DFT results

PET-OMat-S (machine-learned potential) predicts that orthorhombic Y₆Zn₃AlGa₂ (No. 71) (ε_[001] = +3.6%, uniaxial) (remark: without LO-TO splitting) has a highest Γ-point phonon frequency of 254 cm^-1.

PBEsol gives HfTiNb8 (Cmmm) (+3% biaxial strain in the (010) plane) a lattice constant a of 4.784 angstrom, a lattice constant b of 22.34 angstrom, a cell parameter along the c axis of 3.365 angstrom, a crystal density of 8.954 g/cc, a mean distance to the closest neighbouring atom of 2.757 angstrom and a minimum first-shell distance around Nb of 2.708 angstrom.

DD-r2SCANH+SOC gives BaLuO6I (P312) a calculated minimum vertical band gap of 5.983 eV.

PBEsol gives orthorhombic ordered YGa₁.₅Al₁.₅ (No. 47) a room-temperature resistivity of 13.3 μΩ cm.

PBEsol gives tetragonal ScZr₂Al (No. 139) an average volume per atom of 20.4 Å^3/atom.

r2SCAN+D3(BJ) predicts that monoclinic InGa₅Se₅S (No. 8) has a formation enthalpy of -0.69 eV atom⁻¹.

HSE06 gives trigonal InGa₅PAs₅ (No. 156) an average volume per atom of 23.4 Å^3/atom.

PBEsol predicts that tetragonal Mn₂CoZn (No. 99) (at 10 GPa) (remark: doubtful) has an electronic DOS in a window of about ±0.2 eV centered on the Fermi energy of 1.004 states/eV per atom, an average Fermi velocity of 1.380 10⁵ m/s, a spin polarization around the Fermi energy of 63.78 % and a maximum spin magnetic moment on a single atom of 1.911 μB.